When the (100) face of InAlPAs (Pmn21, No. 31) (6.1 Å slab) is calculated with r2SCAN+rVV10, the electron affinity is 4.69 eV.